DFT results

At the HSE06-D3(BJ)//r²SCAN+rVV10 level, the etch step (*O)SiF3 + CF3(g) → *OCF3 + SiF3(g) (CF3• breaking the last Si-O back bond, from the O side; once the site has reacted with 1 HF) on a-SiO2 with an areal fluorine density of 4.1×10¹⁴ cm⁻² (bonded neighbors of one Si in the initial state: F (1.56 Å), F (1.56 Å), F (1.57 Å), O (1.60 Å), lateral cell area 1.45 nm²) (remark: not checked against measurements; one patch of a glass that a learned potential made; one site of one small amorphous model; the surface is metastable, as it has a lower form) shows a ΔE_ads before reaction (negative if bound) of -0.09 eV, a net reaction energy including product desorption, relative to the separated reactants of 1.49 eV and a reaction energy from the separated reactants to the adsorbed products, before desorption of 1.65 eV. At the HSE06-D3(BJ)//r²SCAN+rVV10 with a ωB97M-V cluster correction level, the reaction Al(CH3)3(g) → Al(CH3)2* + CH3* (dissociative adsorption) at the two atoms of one dimer (bare Ge and bare Ge) on Ge(001)-(2×1) with all other surface sites capped by H (2.56 nm² simulation cell) (remark: not checked against measurements) shows an adsorption energy of the reactant before it reacts (negative values mean binding) of -0.84 eV and a reaction energy with the separated reactants as the zero of energy, to the product of -2.00 eV.